CaSn(BO3)2 (R-3): calculated and measured properties

### Density
| source | value | notes |
|---|---|---|
| expt. | 4.2 g/cm³ | nordenskiöldine, dolomite type, natural mineral |
| expt. | 4.189 g/cm³ | nordenskiöldine, X-ray density from cell |
| expt. | 4.22 g/cm³ | nordenskioldine, dolomite type, calculated from cell, X-ray |
| r2SCAN meta-GGA | 4.17 g/cm³ | calculated |
| r2SCAN+U | 4.17 g/cm³ | calculated |
| DFT (PBEsol) | 4.163 g/cm³ | calculated |
| DFT (PBE) | 4.019 g/cm³ | calculated |
| r2SCANh | 4.2 g/cm³ | calculated |
| r2SCAN+rVV10 | 4.21 g/cm³ | calculated |
| HSE06 hybrid DFT | 4.16 g/cm³ | calculated |